| crystal | symmetry | case | theory | remark | calculated energy band gap [eV] |
|---|---|---|---|---|---|
| CrRu$_3$ | P$\bar{6}$m2 | (11$\bar{2}$0) slab, thickness t = 4.0 Å | PBEsol | - | 0.00 |
| Zr$_2$MoCu | P4/mmm | - | PBEsol | - | 0.00 |
| ZrNi5Al4 | P4/mmm | (110) surface, 8.2 Å film | N12 | - | 0.00 |
| SrMg$_2$I$_6$ | C2/m | free-standing 2D crystal, 1L | rev-vdW-DF2 | - | 3.54 |
| Ba$_3$FeSb$_2$O$_6$ | P$\bar{3}$m1 | - | r2SCAN | not the ground state | 0.00 |
| AuAg$_5$Zn$_6$ | Cmmm | (010) slab, thickness t = 6.6 Å | HSE06 | - | 0.00 |
| CaBiSbO4 | C2/m | - | evGW0@r²SCAN | - | 3.31 |
| CaNi2O5 | Pmmn | (100) surface, 3.6 Å film | PBEsol | doubtful: the gap is so narrow that the bands may be crossed or inverted | 0.09 |